Computed values

Si: the Si(001) surface with 1 B, 2 P and 1 H added, structure 17d547 was studied in r2SCAN meta-GGA, where its energy from the start equals -2.08 eV.